DFT results

Calculations on GaMe3 adsorbed on GaN(10-10), with one F on each top Ga and one H on each top N (coverage 1.01 × 10¹⁴ cm⁻², molecular state) with r²SCAN+rVV10 (remark: at best metastable, as a reacted form is lower in r2SCAN+rVV10) yield a net Bader charge of the adsorbate of 0.04 e and a vacuum-level change caused by the adsorbate of -0.04 eV.

Calculations on the band of the bend of OH bonded to Ga and In (the highest in wavenumber of 3 such; one mode per cell) at the reacting site after the step O-H* + AlMe3 → O-AlMe2* + CH4 on amorphous InGaZnO$_{4}$ with a surface OH density of 6.9 nm⁻² (1.2 nm² supercell) with rev-vdW-DF2 (remark: such values missed their lab check in r2SCAN+rVV10; one small patch, and a learned potential made the glass; the product may have lower forms) yield a harmonic vibrational frequency of 1029 cm⁻¹.

Calculations on an O atom (bonded to 2 In and 2 Zn at 1.96 to 2.20 Å) in amorphous In-Ga-Zn oxide (In:Ga:Zn = 2:1:2) (defect-free, quenched sample 5) with HSE06 on r²SCAN geometries (remark: such values missed their lab check; a learned potential made the glass) yield a NQCC C_Q for ¹⁷O of -2.53 MHz.

With DFT-LDA, we obtain for perovskite SrTiO3 with 4 Ba for Sr in 8 formula units (one quasi-random cell, (110) film clamped to the lattice of SrRuO3, space group Ama2, pseudocubic axes a ≤ b, single domain at 0 K and fixed strain) (remark: the same calculation in r2SCAN+rVV10 missed its lab check; functionals give different space groups; for one orientation of the dopants; seems to include a switch that may be irreversible; the cell is polar, so this may be a frozen ferroelectric's response; r2SCAN+rVV10 missed a lab check of how strain shifts anatase's soft mode; omits the quantum motion that keeps real SrTiO3 non-polar) a change in out-of-plane polarization from 0 to 1 MV/cm, for the softer sign of the field of 45.32 μC/cm² and an energy stored per unit volume at a through-thickness field of 1 MV/cm of the softer polarity of 3.89 J/cm³.

Calculations on Co(CO)2 adsorbed on Si-terminated CoSi2(111) precovered with 2.7 Co per nm² (1.12 nm² cell) with rev-vdW-DF2 (remark: the program warned about an electronic state) yield a net Bader charge of the adsorbate of -0.29 e, a change in work function due to adsorption of 0.66 eV and a highest harmonic vibrational frequency of the adsorbate of 1995 cm⁻¹.

With r²SCAN + transition-state theory, we obtain for interstitial H in amorphous Sn-Zn-O with an Sn/Zn atomic ratio of 1/1 (155-atom supercell, sample 5) (remark: a learned potential made the glass; the activation energy is too high, to judge by measurements on In-Ga-Zn oxides) a log D (base 10, D in cm²/s) for the +1 charge state at 100 °C of -17.4, a log D (base 10, D in cm²/s) for the +1 charge state at 200 °C of -14.1, a log D (base 10, D in cm²/s) for the +1 charge state at 300 °C of -11.9 and a log D (base 10, D in cm²/s) for the +1 charge state at 400 °C of -10.4.

Calculations on the etch reaction MgF2(s) + 2 Hacnac(g) → Mg(acnac)2(g) + 2 HF(g) (acnac = 4-iminopent-2-en-2-olate) of MgF$_{2}$ (bulk) (P42/mnm) with r²SCAN+rVV10 yield a total reaction energy per atom removed of 3.41 eV.

With HISS + transition-state theory with r²SCAN prefactors, we obtain for interstitial H in amorphous In-W oxide (In:W = 5:1) (165-atom sample no. 5) (remark: a learned potential made the glass; the activation energy is too high, to judge by measurements on In-Ga-Zn oxides) a log D (base 10, D in cm²/s) for the +1 charge state at 100 °C of -16.0, a log D (base 10, D in cm²/s) for the +1 charge state at 200 °C of -12.9, a log D (base 10, D in cm²/s) for the +1 charge state at 300 °C of -10.9 and a log D (base 10, D in cm²/s) for the +1 charge state at 400 °C of -9.5.

With HSE06 ΔSCF on r²SCAN geometries, we obtain for a Cu–Lu defect pair ($\mathrm{Cu_{i}}$–$\mathrm{Lu_{Hf}}$) in monoclinic HfO$_{2}$ (P2$_{1}$/c) (charge 0, atom: Lu with 7 O at 2.20 to 2.30 Å and 1 Cu at 2.70 Å, part of the defect) (remark: such values missed their lab check, which had only other elements) a Lu 4d binding energy minus that of lutetium substituting for hafnium in charge state -1 of 0.31 eV.

With ωB97M-V/SMD//B3LYP-D4, we obtain for OH⁻-induced splitting of InCl$_{2}$(H$_{2}$O)-PH$_{2}$ (InP model cluster) at its In–P bond under aqueous conditions (hydrolysis reaction, 3 additional explicit waters, etchant concentration 1 mol/L) (remark: this method missed its lab check; includes the metal's uptake of water; the metal may hold too few waters) an E$_{el}$(TS2, In–P cleavage) − E$_{el}$(separated reactants) of -82.3 kJ/mol and an electronic energy of the exit-channel complex relative to the separated-reactant asymptote of -83.3 kJ/mol.

With r²SCAN, we obtain for an O–F defect pair ($\mathrm{O_{i}}$–$\mathrm{F_{i}}$) in Ge (at the measured lattice, charge +1, Cs symmetry, local vibrational mode: the 2nd highest of 4) a kinetic energy distribution (KED) fraction for the O atom in the defect of 0.66, a fractional contribution to the mode kinetic energy from a Ge neighbour 1.76 Å away from the O of the defect of 0.14, a fractional contribution to the mode kinetic energy from a Ge neighbour 1.82 Å away from the O of the defect of 0.11, a kinetic energy distribution (KED) fraction for the F atom in the defect of 0.09 and an angle of the mode eigenvector to a ⟨111⟩ axis at the defect's oxygen atom of 3 °.

Calculations on the reaction ScCl3(g) + 7/2 Si2Cl6(g) → ScSi(s) + 6 SiCl4(g) with optB88-vdW//rev-vdW-DF2 (remark: this method missed its lab check, putting depositions too far uphill) yield an electronic energy of reaction of 0.35 eV, a Gibbs free energy of reaction at 200 °C and 1 bar partial pressure of each gas of -0.17 eV, a Gibbs free energy of reaction at 300 °C and 1 bar partial pressure of each gas of -0.26 eV and a Gibbs free energy of reaction at 400 °C and 1 bar partial pressure of each gas of -0.33 eV.

Calculations on an Y–Sc defect pair ($\mathrm{Y_{Hf}}$–$\mathrm{Sc_{Hf}}$) in ordered Hf$_{0.5}$Zr$_{0.5}$O$_{2}$ (Pc) (polar orthorhombic phase, Hf and Zr in alternate (001) planes, charge -1, spin 1/2, about C1 symmetry, nucleus: O with 2 Zr at 2.05 to 2.17 Å and 1 Hf at 2.16 Å, 2.82 Å from the atom with the most spin) with r²SCAN on HSE06 geometries (remark: this charge is never the stable one) yield a ¹⁷O quadrupolar coupling constant C$_{Q}$ of 1.81 MHz and a spin-up minus spin-down electron count in the atom's Voronoi cell of 0.016 electrons.

With PBE0-D3(BJ)/SMD//B3LYP-D4 with no outer waters, we obtain for the aqueous conversion of [Ga(C6H19N4)(OH)(H2O)2]³⁺ (octahedral, singlet, ligand bound by 3 amine N, protonated at amine N) to [Ga(C6H19N4)(OH)(H2O)]³⁺ (trigonal bipyramidal, singlet, ligand bound by 3 amine N, protonated at amine N) (balanced by liquid water; ligand, in any protonation state: triethylenetetramine) (remark: not checked against measurements) a Gibbs energy change under standard-state conditions at 25 °C of 11.3 kJ/mol.

With transition-state theory on RPBE, we obtain for a single Ir adatom at an A step (with a square microfacet) of Ni(111) (remark: the same calculation in r2SCAN+rVV10 missed its lab check on barriers; the prefactor is assumed, and may be tenfold off; only a scale, as the barrier is under 3 kT) a push-out rate per path for descending the step at 25 °C of 2.7e+11 s⁻¹, a push-out rate per path for descending the step at 100 °C of 4e+11 s⁻¹, a push-out rate per path for descending the step at 250 °C of 6.3e+11 s⁻¹ and a push-out rate per path for descending the step at 400 °C of 8e+11 s⁻¹.

Calculations on the reaction Mo(Cp)* → Mo(cyclo[CCHCHCHCH])* + H* on Si-terminated Mo5Si3(110) with optB88-vdW//rev-vdW-DF2 (remark: the same calculation in rev-vdW-DF2 missed its lab check) yield a reaction barrier measured from the adsorbed reactant of 1.56 eV.

Calculations on the reaction CoCp2 → Co(C5H5)* + C5H5* (dissociative adsorption) on clean buckled-dimer Si(100)-p(2×2) (surface cell area 1.18 nm²) with rev-vdW-DF2//r²SCAN+rVV10 (remark: r2SCAN+rVV10 missed its lab check on barriers; a lower path may exist; its electronic state is in doubt; the saddle covers only part of the step) yield an activation barrier relative to the adsorbed state of 1.16 eV and an apparent activation energy (TS relative to the separated reactants) of -0.99 eV.

With PW6B95-D3(BJ)//ωB97X-D3(BJ), we obtain for the reactant complex of the gas-phase abstraction Pt(MeCp)(CH3)3 + CF3 → Pt(cyclo[C(CH2)CHCHCHCH])(CH3)3 + CHF3 (doublet) (remark: not checked against measurements) a relative enthalpy ΔH at 298 K (isolated reactants taken as zero) of -4.7 kJ/mol.

With HSE, we obtain for a Zr–C defect pair ($\mathrm{Zr_{Al}}$–$\mathrm{C_{N}}$) in AlN (charge -1, spin 1/2, about Cs symmetry, nucleus: Al with 4 N at 1.86 to 1.91 Å, 3.01 Å from the atom with the most spin) (remark: the isotropic part lacks core polarization) a ²⁷Al Fermi contact coupling A$_{iso}$ of 27.9 MHz and a b(²⁷Al) = (A$_{∥}$ − A$_{iso}$)/2 of -0.41 MHz.

With r²SCAN, we obtain for SiC (F$\bar{4}$3m) (under (110)[1$\bar{1}$0] shear, all other stress components relaxed) a bond distance r_Si–C (bond with the largest elongation, shear strain 0%) of 1.886 Å, a bond distance r_Si–C (bond with the largest elongation, shear strain 1.4%) of 1.886 Å, a bond distance r_Si–C (bond with the largest elongation, shear strain 3.5%) of 1.886 Å, a bond distance r_Si–C (bond with the largest elongation, shear strain 7%) of 1.888 Å, a bond distance r_Si–C (bond with the largest elongation, shear strain 10.5%) of 1.890 Å and a bond distance r_Si–C (bond with the largest elongation, shear strain 14%) of 1.893 Å.

Calculations on a H–Ta defect pair ($\mathrm{H_{i}}$–$\mathrm{Ta_{Zr}}$) in monoclinic ZrO$_{2}$ (P2$_{1}$/c) (charge -1, C1 symmetry, local vibrational mode: the highest of 3, mainly a stretch of Ta-H) with RPBE at r²SCAN's lattice yield a harmonic frequency of 1695 cm⁻¹.

With r²SCAN+rVV10, we obtain for the reaction N(g) → N(surface) on N adsorbed on clean Nb(110), coverage 6.5 nm⁻² (surface unit cell of 0.92 nm²) (remark: this method missed its lab check; a rebuilt layer, which a real surface needn't reach) an integral reaction energy at this coverage, averaged from zero coverage of -7.74 eV.

Calculations on heavily carbon-doped BAs (F-43m, 1.1×10²¹ dopant atoms/cm³ on 3.12% of the arsenic sites) (periodic charge-neutral doping, pristine r2SCAN lattice constants, SOC not included) with TASK on r²SCAN geometries (remark: not checked against measurements) yield a number of mobile holes per impurity atom of 1.

Calculations on a C atom (bonded to 3 H and N; one of 8 alike) of intact adsorbed Hf(NMe2)4 on clean MgO(100) surface (0.71 nm⁻² coverage) with HSE06 ΔSCF on r²SCAN+rVV10 geometries (remark: not checked against measurements) yield a core-level C 1s binding-energy shift relative to C bonded to 3 H and N in gaseous Hf(NMe2)4, a mean over 8 such atoms of -0.91 eV.